Computed values

BaZnSi [P63/mmc], electrons / r2SCAN + spin-orbit coupling (remark: The undoped crystal's own electrons and holes change the coefficient by 10 μV/K or more up to 10²¹ per cm³ at 300 K, up to 10²¹ at 600 K and up to 10²¹ at 900 K, and the second set's often at heavier doping and lower temperature too. Those values, of which some even have their sign reversed, hang on the overlap, and on giving electrons and holes the same relaxation time. r2SCAN can close a real gap. HSE06 gives these bands no gap) / Seebeck coefficient α for a doping density of 1e+18/cm³ at 600 K -2 μV/K / Seebeck coefficient α for a doping density of 1e+19/cm³ at 600 K -2 μV/K / Seebeck coefficient α for a doping density of 1e+20/cm³ at 600 K -2 μV/K / Seebeck coefficient α for a doping density of 1e+21/cm³ at 600 K -7 μV/K
orthorhombic Y2Ti2O7 [#36], hole-type charge carriers / HSE06 + spin-orbit coupling (remark: The holes are so heavy that they may hop rather than move in bands, which the calculation assumes) / Seebeck coefficient α for a doping density of 1e+18/cm³ at 600 K 824 μV/K / Seebeck coefficient α for a doping density of 1e+19/cm³ at 600 K 626 μV/K / Seebeck coefficient α for a doping density of 1e+20/cm³ at 600 K 428 μV/K / Seebeck coefficient α for a doping density of 1e+21/cm³ at 600 K 230 μV/K